According to GGA-PBEsol, a film with its surfaces parallel to the (001) planes of Cu2S (copper(I) sulfide) (t ≈ 8 Å, outermost Cu atoms replaced with Au) has a mean distance to the nearest neighbour of 2.253 Å, a height between the outermost atoms of 6.974 Å and a distance from a replaced site to the nearest atom of the rest of the film of 2.223 Å.
At the GGA-PBEsol level, the (11-20) surface of ZnSiN2 (zinc silicon nitride) (P3m1) (7.6 Å slab) shows a mean distance to the nearest neighbour of 1.764 Å, a distance between the film's outermost nuclei of 6.668 Å and a shortest distance between two atoms of 1.637 Å.
At the r²SCAN level, the (110) surface of Si2CGe (I-42d) (3.5 Å film) shows a mean distance to the nearest neighbour of 1.920 Å, a distance between the film's outermost nuclei of 3.005 Å and a shortest distance between two atoms of 1.768 Å.
According to GGA-PBEsol, the Ga3As2Sb(010) surface (Imm2) (12.4 Å slab) has a mean distance to the nearest neighbour of 2.483 Å, a distance between the film's outermost nuclei of 10.81 Å and a shortest distance between two atoms of 2.455 Å.
At the GGA-PBE level, the (11-20) surface of YAlO3 (yttrium orthoaluminate) (R-3c) (5.3 Å slab) shows a mean distance to the nearest neighbour of 1.928 Å, a distance between the film's outermost nuclei of 4.490 Å and a shortest distance between two atoms of 1.817 Å.
At the GGA-PBE level, the Al3CuLa(100) surface (I4mm) (6.5 Å slab) shows a mean distance to the nearest neighbour of 2.625 Å, a distance between the film's outermost nuclei of 4.510 Å and a shortest distance between two atoms of 2.350 Å.
At the GGA-PBEsol level, the ordered In0.5Ga0.5Bi(001) surface (P-4m2) (19.2 Å slab) shows a mean distance to the nearest neighbour of 3.004 Å, a distance between the film's outermost nuclei of 18.02 Å and a shortest distance between two atoms of 2.951 Å.
At the GGA-PBEsol level, the (11-20) surface of LiBiO3 (lithium bismuthate) (R-3c) (10.8 Å slab) shows a mean distance to the nearest neighbour of 1.953 Å, a distance between the film's outermost nuclei of 10.21 Å and a shortest distance between two atoms of 1.860 Å.
At the GGA-PBEsol level, the zincblende boron phosphide(110) surface (F-43m) (6.4 Å slab) shows a mean distance to the nearest neighbour of 1.908 Å, a distance between the film's outermost nuclei of 5.075 Å and a shortest distance between two atoms of 1.886 Å.
According to r²SCAN+rVV10, a sheet of 1T-Sc2CCl2 (P-3m1) (2 layers) has a mean distance to the nearest neighbour of 2.431 Å, a height between the outermost atoms of 14.65 Å and a mean spacing of the layers of 8.875 Å.
At the GGA-PBEsol level, the Cd3Pd(111) surface (Pm-3m) (7.2 Å slab) shows a mean distance to the nearest neighbour of 2.853 Å, a distance between the film's outermost nuclei of 5.097 Å and a shortest distance between two atoms of 2.763 Å.
At the GGA-PBEsol level, the (100) surface of stishovite (silica) (P4_2/mnm) (14.7 Å slab) shows a mean distance to the nearest neighbour of 1.748 Å, a distance between the film's outermost nuclei of 14.39 Å and a shortest distance between two atoms of 1.692 Å.
At the GGA-PBEsol level, the VSiC2(11-20) surface (R3m) (7.7 Å slab) shows a mean distance to the nearest neighbour of 1.857 Å, a distance between the film's outermost nuclei of 6.234 Å and a shortest distance between two atoms of 1.798 Å.
At the GGA-PBE level, the (10-10) surface of palladosilicide (palladium silicide) (17.0 Å slab) shows a mean distance to the nearest neighbour of 2.453 Å, a distance between the film's outermost nuclei of 15.41 Å and a shortest distance between two atoms of 2.377 Å.
According to GGA-PBEsol, the Sn2CuAu(11-20) surface (P-6m2) (8.5 Å slab) has a mean distance to the nearest neighbour of 2.616 Å, a distance between the film's outermost nuclei of 6.523 Å and a shortest distance between two atoms of 2.434 Å.
At the GGA-PBEsol level, the (001) surface of rutile HfO2 (P42/mnm) (4.8 Å film) shows a mean distance to the nearest neighbour of 1.983 Å, a distance between the film's outermost nuclei of 3.067 Å and a shortest distance between two atoms of 1.964 Å.
At the GGA-PBE level, the (11-20) surface of CuInS2 (copper indium sulfide) (P6_3/mmc) (5.9 Å slab) shows a mean distance to the nearest neighbour of 2.273 Å, a distance between the film's outermost nuclei of 4.075 Å and a shortest distance between two atoms of 2.179 Å.
At the GGA-PBEsol level, the Co2Rh2Ru(110) surface (I4/mmm) (5.6 Å slab) shows a mean distance to the nearest neighbour of 2.457 Å, a distance between the film's outermost nuclei of 3.710 Å and a shortest distance between two atoms of 2.300 Å.
According to GGA-PBEsol, the YScN2(110) surface (P4/mmm) (9.4 Å slab) has a mean distance to the nearest neighbour of 2.229 Å, a distance between the film's outermost nuclei of 7.133 Å and a shortest distance between two atoms of 2.114 Å.
At the GGA-PBEsol level, a film with its surfaces parallel to the (100) planes of Cs2NF (around 7 Å in thickness, indices relative to the ordered structure's axes, outermost Cs exchanged for Na) shows a mean distance to the nearest neighbour of 2.236 Å, a height between the outermost atoms of 4.508 Å and a distance from a replaced site to the nearest atom of the rest of the film of 2.345 Å.
According to PBE+D3(BJ), a two-dimensional structure of InSb3Te6 (Pm) (2L) has a mean distance to the nearest neighbour of 2.991 Å, a height between the outermost atoms of 17.28 Å and a mean spacing of the layers of 9.944 Å.
According to GGA-PBEsol, the ordered Hf0.5Ti0.5O2(001) surface (P-42_1m) (18.5 Å slab) has a mean distance to the nearest neighbour of 1.910 Å, a distance between the film's outermost nuclei of 16.98 Å and a shortest distance between two atoms of 1.830 Å.
According to GGA-PBE, the Zn2CdS3(100) surface (I-4m2) (3.9 Å slab) has a mean distance to the nearest neighbour of 2.308 Å, a distance between the film's outermost nuclei of 2.366 Å and a shortest distance between two atoms of 2.265 Å.
According to GGA-PBEsol, the C38-type manganese aluminum germanide(100) surface (7.7 Å slab) has a mean distance to the nearest neighbour of 2.479 Å, a distance between the film's outermost nuclei of 6.099 Å and a shortest distance between two atoms of 2.442 Å.